delafossite AgFeO₂ in R-3m, temperature: 300, mass of: Ag, mass: 23.0
functional: Boltzmann equation in r2SCAN+U, with Ag's mass set to 23
remark: without scattering by spins
b-axis lattice thermal conductivity κ_l at T = 300 K from Boltzmann transport theory in r2SCAN+U, with one element assigned a different mass: 20.50 W/(m·K)
lattice thermal conductivity along the c axis at 300 K (BTE, r2SCAN+U, one element's mass altered): 28.28 W/(m·K)

orthorhombic VO in Pmmn, temperature: 300, mass of: V, mass: 24.3
functional: Boltzmann equation in r2SCAN+U, with V's mass set to 24.3
remark: without scattering by spins
b-axis lattice thermal conductivity κ_l at T = 300 K from Boltzmann transport theory in r2SCAN+U, with one element assigned a different mass: 97.53 W/(m·K)
lattice thermal conductivity along the c axis at 300 K (BTE, r2SCAN+U, one element's mass altered): 88.94 W/(m·K)

cubic BeCoCr₄O₈ in F-43m, temperature: 300, mass of: Be, mass: 24.3
functional: Boltzmann equation in r2SCAN+U, with Be's mass set to 24.3
remark: without scattering by spins
b-axis lattice thermal conductivity κ_l at T = 300 K from Boltzmann transport theory in r2SCAN+U, with one element assigned a different mass: 15.62 W/(m·K)
lattice thermal conductivity along the c axis at 300 K (BTE, r2SCAN+U, one element's mass altered): 15.62 W/(m·K)

Ni2GeO4 in Fd-3m, temperature: 300, mass of: Ge, mass: 28.1
functional: Boltzmann equation in r2SCAN+U+rVV10, with Ge's mass set to 28.1
remark: without scattering by spins
b-axis lattice thermal conductivity κ_l at T = 300 K from Boltzmann transport theory in r2SCAN+U, with one element assigned a different mass: 36.47 W/(m·K)
lattice thermal conductivity along the c axis at 300 K (BTE, r2SCAN+U, one element's mass altered): 36.47 W/(m·K)